SrGaN (No. 129), (100) surface plane, 9.4 Å thick layer
functional: mBEEF
average DOS within approximately ±0.2 eV of the Fermi level: 0.254 states/eV per atom

Zr4Sn2CN (P-3m1), (11-20) surface, 6.6 Å film
functional: r2SCAN+rVV10+SOC
average DOS within approximately ±0.2 eV of the Fermi level: 0.596 states/eV per atom

Pd₂Au₃In₂, slab cut parallel to the (100) plane, roughly 9 angstroms thick, using the ordered phase's crystallographic axes
functional: r²SCAN
remark: doubtful
average DOS within approximately ±0.2 eV of the Fermi level: 0.390 states/eV per atom

SmTl (Pm-3m)
functional: HSE06
average DOS within approximately ±0.2 eV of the Fermi level: 2.831 states/eV per atom
spin polarisation near the Fermi level: 83.37 %
maximum local spin moment: 5.743 μ_B